Simulation summary

crystal	symmetry	case	functional	result	observed
TaVN₂	P-6	-	PET-OMat-S (machine-learned potential)	ΔHf -1.11 eV/atom	-
InGaS₂Se	Cmc2₁	-2.25% uniaxial strain along [010]	HSE06+D3(BJ)	theoretical minimum direct band gap 2.497 eV; strain energy 1.686 meV per atom; uniaxial normal stress (compression negative) -1.125 GPa	-
Cu2Ag2Al	I4/mmm	-	r²SCAN+SOC	atomic volume 14.3 Å³ per atom	-
AlN	F-43m	-	G0W0+BSE	index of refraction at 589 nm (excitons included) 2.234	AlN (P63mc): refractive index 2.15 (at 413.3 nm)